Simulation summary

PdCuZn in I4mm by GGA-PBEsol (remark: without LO-TO splitting) → top optical phonon 211 cm-1
Gd5YAg4Al2 in I4/mmm by GGA-PBEsol → energy of formation -0.4 eV/atom
ZrNb2AlC2 in P6_3/mmc by r²SCAN → volume 14 Å³/atom
Ta3NbN4O4 in Cm by r²SCAN → calculated band gap 2.4 eV
V-phase Sc2AlSi2 by HSE (remark: doubtful: it includes the strain energy of another functional's geometry) → energy of formation -0.8 eV/atom
IrAl3 in Pm-3n by GGA-PBEsol → energy of formation -0.6 eV/atom
Sc4LiMg in P-1 by GGA-PBEsol → calculated band gap 0.0 eV
Ba2Bi2O5 in P2_1/c by HSE → volume 19 Å³/atom
Ga2Sc2AlN5 in R3m, pressure: 9 GPa by GGA-PBEsol → volume 10 Å³/atom
MnCoS2 in P-4m2 by LAK → density of states within about 0.2 eV of the Fermi level 0.493 states/eV per atom, mean Fermi velocity 2.662 10⁵ m/s
W2ZnSi3 in P4mm by r²SCAN → calculated band gap 0.0 eV
PtSi2 in Pnnm by GGA-PBEsol → energy of formation -0.5 eV/atom
W2TiMoTe8 in P-6m2, +0.75% uniaxial deformation along [11-20] by rVV10 → volume 27 Å³/atom
Ba4AlGa3O10 in Fmm2 by r²SCAN → volume 15 Å³/atom
Hf4CN3 in P4/mmm by HSE (remark: doubtful: it includes the strain energy of another functional's geometry) → energy of formation -1.6 eV/atom
In3AuBi4 in I-42m, in the unit cell of In3AuSb4 by GGA-PBEsol (remark: without LO-TO splitting) → top optical phonon 167 cm-1